Relaxed structures from a DFT study of SiHCl2 adsorbed on Co/Si-terminated CoSi(100) precovered with 3.2 Me-amd per nm²

They can include metastable forms and reference structures, such as a clean host or a free molecule. Learned potentials proposed many of the starting structures, and made any amorphous part.

A slab (C20Cl2Co64H46N10Si65), relaxed in rev-vdW-DF2 with the first 64 atoms held:
207
Lattice="12.4992 0 0 0 12.4992 0 0 0 25" pbc="T T F"
Co 0 2.219 6
Co 6.25 2.219 6
Co 3.125 5.344 6
Co 9.374 5.344 6
Co 0 8.469 6
Co 6.25 8.469 6
Co 3.125 11.594 6
Co 9.374 11.594 6
Si 0.983 0 6.055
Si 7.232 0 6.055
Si 4.107 3.125 6.055
Si 10.357 3.125 6.055
Si 0.983 6.25 6.055
Si 7.232 6.25 6.055
Si 4.107 9.374 6.055
Si 10.357 9.374 6.055
Si 4.687 0.58 6.874
Si 10.937 0.58 6.874
Co 2.468 1.562 6.929
Co 8.718 1.562 6.929
Si 1.562 3.704 6.874
Si 7.812 3.704 6.874
Co 5.593 4.687 6.929
Co 11.842 4.687 6.929
Si 4.687 6.829 6.874
Si 10.937 6.829 6.874
Co 2.468 7.812 6.929
Co 8.718 7.812 6.929
Si 1.562 9.954 6.874
Si 7.812 9.954 6.874
Co 5.593 10.937 6.929
Co 11.842 10.937 6.929
Co 4.687 2.468 8.21
Co 10.937 2.468 8.21
Co 1.562 5.593 8.21
Co 7.812 5.593 8.21
Co 4.687 8.718 8.21
Co 10.937 8.718 8.21
Co 1.562 11.842 8.21
Co 7.812 11.842 8.21
Si 0.58 1.562 8.264
Si 6.829 1.562 8.264
Si 3.704 4.687 8.264
Si 9.954 4.687 8.264
Si 0.58 7.812 8.264
Si 6.829 7.812 8.264
Si 3.704 10.937 8.264
Si 9.954 10.937 8.264
Co 5.344 0 9.139
Co 11.594 0 9.139
Si 3.125 0.983 9.084
Si 9.374 0.983 9.084
Co 2.219 3.125 9.139
Co 8.469 3.125 9.139
Si 0 4.107 9.084
Si 6.25 4.107 9.084
Co 5.344 6.25 9.139
Co 11.594 6.25 9.139
Si 3.125 7.232 9.084
Si 9.374 7.232 9.084
Co 2.219 9.374 9.139
Co 8.469 9.374 9.139
Si 0 10.357 9.084
Si 6.25 10.357 9.084
Co 0.017 2.226 10.423
Co 6.266 2.234 10.42
Co 3.141 5.333 10.418
Co 9.39 5.351 10.429
Co 0.018 8.466 10.418
Co 6.267 8.472 10.417
Co 3.141 11.601 10.415
Co 9.392 11.609 10.419
Si 7.233 0 10.493
Si 4.109 3.117 10.497
Si 10.358 3.111 10.495
Si 0.986 6.233 10.479
Si 7.24 6.253 10.493
Si 4.111 9.37 10.478
Si 10.36 9.377 10.48
Si 0.982 12.491 10.492
Si 10.958 0.546 11.336
Si 4.7 0.566 11.312
Si 1.601 3.679 11.317
Si 7.836 3.697 11.318
Co 5.596 4.678 11.338
Co 11.845 4.681 11.329
Si 4.714 6.791 11.314
Si 10.963 6.804 11.329
Co 2.481 7.752 11.296
Co 8.733 7.779 11.338
Si 1.565 9.907 11.295
Si 7.81 9.937 11.292
Co 5.598 10.916 11.342
Co 11.854 10.91 11.341
Co 2.478 1.53 11.355
Co 8.729 1.542 11.352
Co 10.962 2.442 12.606
Co 4.718 2.468 12.603
Co 1.607 5.598 12.601
Co 7.863 5.626 12.607
Co 4.723 8.678 12.553
Co 10.976 8.706 12.557
Co 1.601 11.782 12.57
Co 7.844 11.828 12.579
Si 0.6 1.492 12.803
Si 6.857 1.538 12.793
Si 9.961 4.661 12.809
Si 0.57 7.772 12.839
Si 3.732 10.921 12.808
Si 9.977 10.935 12.828
Si 3.726 4.634 12.873
Si 6.825 7.773 12.859
Si 0.088 3.995 13.395
Si 3.224 7.143 13.435
Co 2.264 9.263 13.36
Co 8.438 9.331 13.355
Co 5.399 12.429 13.44
Co 2.221 3.013 13.514
Co 8.483 3.045 13.493
Si 6.348 4.036 13.452
Co 11.651 12.37 13.506
Si 3.188 0.865 13.593
Si 9.421 0.891 13.624
Co 5.375 6.084 13.61
Co 11.596 6.073 13.592
Si 9.512 7.22 13.55
Si 0.095 10.244 13.617
Si 6.276 10.275 13.592
H 8.087 9.078 15.099
H 5.142 8.238 15.344
H 2.483 11.125 15.306
N 2.767 0.684 15.382
N 9 0.786 15.425
H 11.461 1.958 15.442
N 2.442 2.957 15.449
N 8.743 3.063 15.413
N 9.525 7.538 15.351
N 5.785 10.203 15.374
H 8.488 11.287 15.391
N 11.91 12.413 15.428
N 5.673 12.489 15.367
H 5.009 1.949 15.522
H 8.538 5.139 15.485
N 11.35 6.176 15.537
H 0.425 8.136 15.546
N 12.405 10.157 15.463
H 2.187 5.019 15.604
H 9.791 9.611 15.602
C 9.011 8.845 15.715
H 6.715 1.758 15.808
H 3.877 9.371 15.795
H 0.002 4.481 15.898
Si 5.405 5.974 15.858
C 4.956 9.146 15.926
C 5.743 1.289 15.995
C 11.86 1.198 16.126
C 2.642 1.825 16.097
C 8.889 1.951 16.103
C 8.82 4.315 16.148
C 10.451 6.942 16.126
C 12.182 11.322 16.125
C 5.777 11.385 16.06
C 2.689 11.904 16.057
C 8.866 12.02 16.114
C 0.423 9.012 16.207
C 2.419 4.168 16.252
H 0.373 1.518 16.412
C 12.181 5.383 16.426
H 9.85 4.477 16.493
H 9.82 11.651 16.52
H 4.195 6.467 16.616
H 1.462 9.176 16.552
H 3.612 11.639 16.582
H 3.386 4.347 16.731
H 0.584 5.946 16.718
H 8.575 8.888 16.725
H 1.872 11.903 16.784
H 8.143 12.088 16.933
H 11.235 1.175 17.029
Cl 5.647 4.109 16.962
H 8.146 4.338 17.012
H 5.165 8.947 16.984
H 5.55 1.27 17.077
H 1.671 4.104 17.058
Cl 6.897 6.951 17.109
H 12.3 8.782 17.082
H 11.662 5.065 17.346
C 2.761 1.803 17.602
C 8.923 1.984 17.611
C 10.381 7.111 17.623
C 5.892 11.31 17.57
C 12.219 11.294 17.638
H 6.55 10.473 17.845
H 3.498 2.553 17.924
H 9.901 8.057 17.895
H 3.078 0.824 17.975
H 9.153 1.007 18.048
H 7.955 2.332 18.007
H 9.682 2.702 17.957
H 0.59 10.742 18.015
H 11.324 10.772 18.021
H 4.917 11.119 18.047
H 6.292 12.232 18.004
H 1.804 2.064 18.084
H 9.76 6.307 18.053
H 11.369 7.076 18.095
H 12.237 12.297 18.073

A slab (C20Cl2Co64H46N10Si65), relaxed in rev-vdW-DF2 with the first 64 atoms held:
207
Lattice="12.4992 0 0 0 12.4992 0 0 0 25" pbc="T T F"
Co 0 2.219 6
Co 6.25 2.219 6
Co 3.125 5.344 6
Co 9.374 5.344 6
Co 0 8.469 6
Co 6.25 8.469 6
Co 3.125 11.594 6
Co 9.374 11.594 6
Si 0.983 0 6.055
Si 7.232 0 6.055
Si 4.107 3.125 6.055
Si 10.357 3.125 6.055
Si 0.983 6.25 6.055
Si 7.232 6.25 6.055
Si 4.107 9.374 6.055
Si 10.357 9.374 6.055
Si 4.687 0.58 6.874
Si 10.937 0.58 6.874
Co 2.468 1.562 6.929
Co 8.718 1.562 6.929
Si 1.562 3.704 6.874
Si 7.812 3.704 6.874
Co 5.593 4.687 6.929
Co 11.842 4.687 6.929
Si 4.687 6.829 6.874
Si 10.937 6.829 6.874
Co 2.468 7.812 6.929
Co 8.718 7.812 6.929
Si 1.562 9.954 6.874
Si 7.812 9.954 6.874
Co 5.593 10.937 6.929
Co 11.842 10.937 6.929
Co 4.687 2.468 8.21
Co 10.937 2.468 8.21
Co 1.562 5.593 8.21
Co 7.812 5.593 8.21
Co 4.687 8.718 8.21
Co 10.937 8.718 8.21
Co 1.562 11.842 8.21
Co 7.812 11.842 8.21
Si 0.58 1.562 8.264
Si 6.829 1.562 8.264
Si 3.704 4.687 8.264
Si 9.954 4.687 8.264
Si 0.58 7.812 8.264
Si 6.829 7.812 8.264
Si 3.704 10.937 8.264
Si 9.954 10.937 8.264
Co 5.344 0 9.139
Co 11.594 0 9.139
Si 3.125 0.983 9.084
Si 9.374 0.983 9.084
Co 2.219 3.125 9.139
Co 8.469 3.125 9.139
Si 0 4.107 9.084
Si 6.25 4.107 9.084
Co 5.344 6.25 9.139
Co 11.594 6.25 9.139
Si 3.125 7.232 9.084
Si 9.374 7.232 9.084
Co 2.219 9.374 9.139
Co 8.469 9.374 9.139
Si 0 10.357 9.084
Si 6.25 10.357 9.084
Co 0.008 2.217 10.416
Co 6.27 2.221 10.414
Co 3.139 5.349 10.412
Co 9.397 5.363 10.423
Co 0.015 8.463 10.427
Co 6.273 8.499 10.43
Co 3.149 11.581 10.419
Co 9.372 11.591 10.44
Si 4.107 3.115 10.467
Si 10.359 3.118 10.491
Si 0.982 6.238 10.49
Si 7.243 6.271 10.474
Si 4.121 9.383 10.499
Si 10.358 9.374 10.496
Si 0.977 12.47 10.483
Si 7.234 12.486 10.517
Si 10.918 0.54 11.304
Si 4.701 0.555 11.302
Co 2.479 1.5 11.305
Co 8.724 1.547 11.348
Si 1.564 3.68 11.287
Si 7.846 3.696 11.292
Co 5.597 4.68 11.287
Co 11.855 4.663 11.348
Si 4.729 6.82 11.29
Si 10.975 6.816 11.329
Co 2.484 7.79 11.311
Co 8.72 7.827 11.338
Si 1.589 9.909 11.329
Co 11.861 10.877 11.332
Si 7.818 9.941 11.37
Co 5.599 10.929 11.398
Co 10.947 2.432 12.578
Co 4.711 2.467 12.551
Co 1.589 5.579 12.6
Co 7.841 5.623 12.57
Co 4.747 8.697 12.608
Co 10.995 8.745 12.615
Co 1.599 11.8 12.569
Co 7.827 11.827 12.661
Si 0.575 1.545 12.781
Si 6.879 1.522 12.795
Si 3.721 4.628 12.806
Si 9.982 4.647 12.788
Si 0.582 7.764 12.814
Si 6.831 7.766 12.888
Si 3.716 10.875 12.872
Si 9.936 10.913 12.859
Co 2.226 3.043 13.327
Si 6.336 4 13.368
Si 3.245 7.074 13.374
Si 9.486 7.153 13.408
Co 11.593 12.422 13.353
Si 3.16 0.867 13.499
Co 8.479 3.076 13.482
Co 5.342 6.058 13.534
Co 11.604 6.12 13.539
Co 2.268 9.146 13.548
Co 5.329 12.495 13.486
Si 0.066 3.97 13.585
Co 8.453 9.225 13.6
Si 0.174 10.29 13.605
Si 9.477 0.964 13.737
Si 6.312 10.328 13.691
N 5.251 0.674 15.313
N 2.982 0.937 15.313
H 12.403 1.69 15.328
H 8.116 5.335 15.299
H 1.111 0.063 15.387
N 8.793 3.357 15.38
N 12.26 3.751 15.395
H 11.003 11.409 15.4
H 7.234 0.211 15.491
N 11.931 6.013 15.474
N 2.139 9.053 15.477
N 8.277 9.253 15.517
N 6.128 10.07 15.524
N 0.196 10.268 15.455
N 9.378 1.126 15.625
Si 5.165 5.281 15.605
H 12.006 8.073 15.616
H 4.116 10.599 15.566
H 10.265 8.731 15.664
H 3.966 8.051 15.762
C 1.981 0.182 16.041
C 6.504 0.826 16.012
C 4.177 1.042 15.962
H 6.84 1.875 15.993
C 8.649 4.676 15.995
H 2.518 7.059 15.997
H 9.11 11.588 16.021
C 0.042 2.498 16.058
H 5.884 4.034 16.077
C 12.175 4.883 16.115
C 1.193 9.68 16.149
C 9.189 2.367 16.151
H 9.634 5.135 16.189
C 2.949 8.061 16.169
C 7.206 9.622 16.199
C 11.715 11.05 16.16
Cl 3.214 4.604 16.301
C 12.088 7.209 16.273
C 9.364 8.655 16.268
C 4.931 10.416 16.275
H 2.366 11.677 16.272
H 1.076 2.477 16.431
H 9.162 7.583 16.457
C 9.291 0.02 16.575
H 12.141 11.938 16.654
H 0.577 7.225 16.756
H 11.846 2.303 16.888
H 8.072 4.639 16.932
H 4.64 9.591 16.935
H 11.166 10.464 16.912
H 5.07 11.316 16.891
H 1.683 0.666 16.985
H 6.425 0.497 17.063
H 11.33 7.29 17.074
H 9.551 9.144 17.241
H 10.198 12.412 17.186
H 8.454 0.155 17.273
Cl 5.768 6.536 17.273
H 3.017 8.197 17.259
C 4.207 1.525 17.387
H 4.952 2.325 17.501
C 9.374 2.582 17.636
C 12.411 4.877 17.604
H 3.235 1.937 17.676
C 7.215 9.591 17.708
C 1.165 9.777 17.658
H 9.873 3.539 17.829
H 0.875 5.364 17.829
H 12.452 3.866 18.018
H 0.821 10.772 17.969
H 4.472 0.712 18.087
H 9.961 1.785 18.105
H 8.395 2.624 18.144
H 11.627 5.441 18.131
H 7.488 8.593 18.074
H 0.475 9.042 18.103
H 2.156 9.619 18.094
H 6.246 9.851 18.139
H 7.96 10.308 18.093

A slab (C20Cl2Co64H46N10Si65), relaxed in rev-vdW-DF2 with the first 64 atoms held:
207
Lattice="12.4992 0 0 0 12.4992 0 0 0 25" pbc="T T F"
Co 0 2.219 6
Co 6.25 2.219 6
Co 3.125 5.344 6
Co 9.374 5.344 6
Co 0 8.469 6
Co 6.25 8.469 6
Co 3.125 11.594 6
Co 9.374 11.594 6
Si 0.983 0 6.055
Si 7.232 0 6.055
Si 4.107 3.125 6.055
Si 10.357 3.125 6.055
Si 0.983 6.25 6.055
Si 7.232 6.25 6.055
Si 4.107 9.374 6.055
Si 10.357 9.374 6.055
Si 4.687 0.58 6.874
Si 10.937 0.58 6.874
Co 2.468 1.562 6.929
Co 8.718 1.562 6.929
Si 1.562 3.704 6.874
Si 7.812 3.704 6.874
Co 5.593 4.687 6.929
Co 11.842 4.687 6.929
Si 4.687 6.829 6.874
Si 10.937 6.829 6.874
Co 2.468 7.812 6.929
Co 8.718 7.812 6.929
Si 1.562 9.954 6.874
Si 7.812 9.954 6.874
Co 5.593 10.937 6.929
Co 11.842 10.937 6.929
Co 4.687 2.468 8.21
Co 10.937 2.468 8.21
Co 1.562 5.593 8.21
Co 7.812 5.593 8.21
Co 4.687 8.718 8.21
Co 10.937 8.718 8.21
Co 1.562 11.842 8.21
Co 7.812 11.842 8.21
Si 0.58 1.562 8.264
Si 6.829 1.562 8.264
Si 3.704 4.687 8.264
Si 9.954 4.687 8.264
Si 0.58 7.812 8.264
Si 6.829 7.812 8.264
Si 3.704 10.937 8.264
Si 9.954 10.937 8.264
Co 5.344 0 9.139
Co 11.594 0 9.139
Si 3.125 0.983 9.084
Si 9.374 0.983 9.084
Co 2.219 3.125 9.139
Co 8.469 3.125 9.139
Si 0 4.107 9.084
Si 6.25 4.107 9.084
Co 5.344 6.25 9.139
Co 11.594 6.25 9.139
Si 3.125 7.232 9.084
Si 9.374 7.232 9.084
Co 2.219 9.374 9.139
Co 8.469 9.374 9.139
Si 0 10.357 9.084
Si 6.25 10.357 9.084
Co 0.019 2.234 10.425
Co 6.266 2.235 10.42
Co 3.139 5.331 10.421
Co 9.392 5.35 10.428
Co 0.017 8.466 10.42
Co 6.266 8.468 10.416
Co 3.141 11.601 10.412
Co 9.394 11.611 10.417
Si 7.235 0.002 10.489
Si 4.107 3.119 10.501
Si 10.361 3.118 10.497
Si 0.985 6.229 10.485
Si 7.238 6.247 10.49
Si 4.111 9.367 10.473
Si 10.361 9.379 10.481
Si 0.982 12.496 10.49
Si 4.702 0.566 11.307
Si 10.959 0.555 11.332
Co 8.732 1.543 11.348
Si 1.599 3.677 11.337
Si 7.838 3.691 11.32
Co 5.593 4.676 11.344
Co 11.846 4.686 11.347
Si 4.71 6.785 11.317
Si 10.963 6.81 11.323
Co 2.48 7.75 11.297
Co 8.731 7.778 11.336
Si 1.563 9.908 11.295
Si 7.809 9.943 11.283
Co 5.601 10.912 11.332
Co 11.853 10.914 11.34
Co 2.479 1.532 11.357
Co 4.717 8.676 12.548
Co 4.72 2.465 12.607
Co 10.967 2.454 12.606
Co 1.61 5.595 12.613
Co 7.855 5.61 12.598
Co 10.972 8.713 12.562
Co 1.6 11.786 12.563
Co 7.846 11.835 12.575
Si 0.604 1.51 12.801
Si 6.856 1.535 12.79
Si 9.96 4.659 12.822
Si 0.572 7.786 12.833
Si 6.819 7.772 12.837
Si 3.732 10.914 12.783
Si 9.981 10.939 12.822
Si 3.728 4.627 12.893
Co 8.438 9.342 13.336
Si 0.083 4.022 13.443
Si 3.222 7.146 13.44
Co 2.262 9.266 13.361
Co 5.404 12.414 13.425
Co 2.228 2.993 13.549
Co 8.484 3.025 13.508
Si 6.347 4.032 13.458
Si 9.483 7.201 13.518
Co 11.658 12.39 13.492
Si 3.197 0.845 13.587
Si 9.433 0.887 13.618
Co 5.376 6.085 13.626
Co 11.581 6.123 13.585
Si 0.097 10.267 13.627
Si 6.281 10.265 13.581
H 8.952 9.526 15.04
H 2.877 11.022 15.24
N 9.361 7.457 15.315
N 5.686 12.461 15.344
N 2.792 0.593 15.373
N 9.043 0.734 15.43
H 11.412 2.01 15.409
N 8.727 3.007 15.428
H 5.243 8.187 15.402
N 5.795 10.181 15.362
N 11.928 12.481 15.415
H 4.968 1.89 15.549
N 2.451 2.86 15.486
H 8.479 5.079 15.51
N 11.375 6.4 15.504
N 12.419 10.223 15.476
H 9.728 11.28 15.474
H 0.533 8.237 15.558
H 6.69 1.76 15.743
H 2.421 4.923 15.708
H 7.545 8.501 15.673
C 8.624 8.647 15.689
H 3.911 9.276 15.747
H 0.842 5.887 15.828
Si 5.32 5.919 15.884
C 4.993 9.115 15.929
C 5.748 1.255 15.977
C 5.812 11.365 16.043
C 2.8 11.797 16.016
C 11.851 1.274 16.094
C 2.62 1.709 16.112
C 8.862 1.886 16.116
C 10.355 6.988 16.096
C 12.199 11.399 16.123
H 8.095 11.473 16.124
C 9.089 11.936 16.074
C 8.827 4.265 16.154
C 0.464 9.1 16.229
H 0.358 1.635 16.35
C 2.362 4.032 16.338
H 9.884 4.457 16.411
C 12.388 5.82 16.354
H 12.169 4.751 16.532
H 4.063 6.379 16.585
H 1.482 9.307 16.612
H 1.863 11.626 16.553
H 8.899 9.015 16.692
H 3.629 11.67 16.72
H 1.413 4.037 16.894
Cl 5.559 4.011 16.868
H 11.248 1.248 17.012
H 5.163 8.979 17.005
H 5.617 1.216 17.069
H 3.178 4.08 17.067
H 8.224 4.289 17.072
H 12.325 8.828 17.081
H 9.518 11.977 17.086
H 12.495 6.324 17.328
Cl 6.687 6.815 17.362
C 6.014 11.333 17.546
C 2.656 1.647 17.619
C 8.808 1.921 17.624
C 10.214 7.08 17.597
C 12.229 11.385 17.636
H 6.45 10.371 17.844
H 9.186 7.339 17.865
H 6.692 12.134 17.866
H 2.662 0.62 17.994
H 3.561 2.157 17.986
H 7.882 2.419 17.95
H 9.646 2.511 18.028
H 10.9 7.813 18.05
H 11.342 10.848 18.015
H 0.607 10.852 18.026
H 8.841 0.926 18.076
H 1.796 2.173 18.06
H 10.435 6.105 18.055
H 5.074 11.461 18.107
H 12.229 12.391 18.064

A slab (C20Cl2Co64H46N10Si65), relaxed in rev-vdW-DF2 with the first 64 atoms held:
207
Lattice="12.4992 0 0 0 12.4992 0 0 0 25" pbc="T T F"
Co 0 2.219 6
Co 6.25 2.219 6
Co 3.125 5.344 6
Co 9.374 5.344 6
Co 0 8.469 6
Co 6.25 8.469 6
Co 3.125 11.594 6
Co 9.374 11.594 6
Si 0.983 0 6.055
Si 7.232 0 6.055
Si 4.107 3.125 6.055
Si 10.357 3.125 6.055
Si 0.983 6.25 6.055
Si 7.232 6.25 6.055
Si 4.107 9.374 6.055
Si 10.357 9.374 6.055
Si 4.687 0.58 6.874
Si 10.937 0.58 6.874
Co 2.468 1.562 6.929
Co 8.718 1.562 6.929
Si 1.562 3.704 6.874
Si 7.812 3.704 6.874
Co 5.593 4.687 6.929
Co 11.842 4.687 6.929
Si 4.687 6.829 6.874
Si 10.937 6.829 6.874
Co 2.468 7.812 6.929
Co 8.718 7.812 6.929
Si 1.562 9.954 6.874
Si 7.812 9.954 6.874
Co 5.593 10.937 6.929
Co 11.842 10.937 6.929
Co 4.687 2.468 8.21
Co 10.937 2.468 8.21
Co 1.562 5.593 8.21
Co 7.812 5.593 8.21
Co 4.687 8.718 8.21
Co 10.937 8.718 8.21
Co 1.562 11.842 8.21
Co 7.812 11.842 8.21
Si 0.58 1.562 8.264
Si 6.829 1.562 8.264
Si 3.704 4.687 8.264
Si 9.954 4.687 8.264
Si 0.58 7.812 8.264
Si 6.829 7.812 8.264
Si 3.704 10.937 8.264
Si 9.954 10.937 8.264
Co 5.344 0 9.139
Co 11.594 0 9.139
Si 3.125 0.983 9.084
Si 9.374 0.983 9.084
Co 2.219 3.125 9.139
Co 8.469 3.125 9.139
Si 0 4.107 9.084
Si 6.25 4.107 9.084
Co 5.344 6.25 9.139
Co 11.594 6.25 9.139
Si 3.125 7.232 9.084
Si 9.374 7.232 9.084
Co 2.219 9.374 9.139
Co 8.469 9.374 9.139
Si 0 10.357 9.084
Si 6.25 10.357 9.084
Co 0.01 2.22 10.423
Co 6.277 2.221 10.416
Co 3.13 5.352 10.402
Co 9.389 5.353 10.433
Co 0 8.464 10.427
Co 6.285 8.484 10.422
Co 3.143 11.594 10.416
Co 9.389 11.589 10.43
Si 4.11 3.102 10.464
Si 10.357 3.118 10.497
Si 0.968 6.246 10.486
Si 7.25 6.264 10.494
Si 10.356 9.349 10.521
Si 4.118 9.377 10.473
Si 0.976 12.485 10.489
Si 7.249 12.498 10.485
Si 10.941 0.539 11.301
Si 4.704 0.551 11.313
Co 2.48 1.522 11.335
Co 8.727 1.545 11.345
Si 1.566 3.671 11.306
Si 7.844 3.687 11.318
Co 5.59 4.688 11.281
Si 4.708 6.817 11.289
Si 10.953 6.808 11.349
Co 2.471 7.811 11.308
Si 1.56 9.924 11.319
Si 7.859 9.921 11.342
Co 5.604 10.94 11.325
Co 11.855 10.872 11.327
Co 11.846 4.649 11.356
Co 8.741 7.783 11.384
Co 4.713 2.429 12.56
Co 10.966 2.434 12.595
Co 1.588 5.585 12.566
Co 7.824 5.59 12.611
Co 4.751 8.686 12.567
Co 1.585 11.808 12.561
Co 7.858 11.849 12.606
Si 3.705 4.651 12.687
Co 10.986 8.727 12.662
Si 6.831 1.489 12.806
Si 0.606 1.557 12.827
Si 0.601 7.829 12.824
Si 3.718 10.919 12.773
Si 9.956 4.64 12.85
Si 6.839 7.717 12.894
Si 9.963 10.895 12.855
Co 2.293 3.063 13.41
Si 6.262 4.027 13.361
Si 3.168 7.141 13.408
Si 6.331 10.291 13.396
Co 11.636 12.39 13.359
Co 8.38 3.019 13.532
Co 11.686 6.129 13.464
Co 2.322 9.261 13.499
Si 3.152 0.845 13.565
Si 9.493 0.954 13.613
Si 0.095 3.976 13.586
Co 5.239 6.088 13.575
Co 8.458 9.224 13.56
Co 5.334 12.386 13.569
Si 9.509 7.122 13.678
Si 0.2 10.286 13.747
H 0.838 0.62 15.294
N 2.904 0.563 15.373
N 12.355 3.894 15.395
N 12.148 6.159 15.357
H 11.649 8.14 15.433
H 4.538 8.839 15.366
N 2.605 9.644 15.365
H 10.813 11.951 15.402
N 5.169 0.266 15.479
N 9.435 0.958 15.469
H 11.749 1.928 15.457
N 8.176 2.862 15.481
H 9.727 4.894 15.533
N 9.12 6.889 15.489
N 8.391 9.066 15.489
Si 4.499 5.549 15.585
N 0.374 10.216 15.632
H 7.934 11.065 15.632
H 7.223 0.272 15.677
Cl 3.192 3.71 15.656
H 7.101 4.634 15.721
H 4.459 10.562 15.781
H 6.139 3.157 15.886
C 3.96 9.59 15.918
C 1.636 0.79 16.029
C 12.41 5.077 16.048
C 4.029 0.521 16.102
C 11.813 2.782 16.135
C 7.12 3.617 16.123
C 12.17 7.413 16.058
C 1.623 10.033 16.147
H 10.837 10.006 16.076
C 10.27 0.03 16.174
C 8.785 1.91 16.163
C 9.427 5.68 16.235
H 0.702 7.759 16.222
C 8.614 7.945 16.154
C 7.795 10.16 16.222
C 6.345 0.352 16.315
H 1.57 1.818 16.406
H 6.707 10.008 16.361
H 10.794 3.028 16.47
C 11.784 10.179 16.603
Cl 3.093 6.714 16.747
H 11.023 0.521 16.811
H 5.316 5.171 16.793
H 8.553 5.326 16.788
H 9.696 11.828 16.796
H 1.469 0.089 16.858
H 6.379 1.308 16.854
H 12.409 2.514 17.022
H 10.235 5.845 16.962
H 11.65 7.346 17.03
H 3.976 9.308 16.979
H 6.375 12.05 17.077
H 7.191 3.683 17.219
H 8.244 10.315 17.221
H 11.716 11.106 17.189
H 11.918 9.361 17.323
C 0.214 5.06 17.524
C 4.007 0.797 17.585
C 8.294 7.859 17.626
C 1.853 10.228 17.631
C 8.814 1.805 17.672
H 0.98 4.3 17.731
H 4.529 1.745 17.791
H 7.251 8.164 17.805
H 2.772 10.798 17.81
H 0.601 6.02 17.874
H 2.991 0.893 17.975
H 8.357 0.864 18.014
H 9.856 1.794 18.025
H 8.427 6.854 18.031
H 4.529 0.008 18.147
H 11.814 4.808 18.113
H 1.974 9.25 18.128
H 1.028 10.757 18.119
H 8.306 2.635 18.169
H 8.937 8.542 18.205
